Calculated properties

Calculations on BaRuP(101) surface (P4/nmm) (14.9 Å film) with PBEsol+DMFT yield a largest persistent d-electron local moment in the paramagnet of 0.139 μB, an instantaneous d-shell moment (maximum over sites) of 1.429 μB and a m*/m_band of 1.091.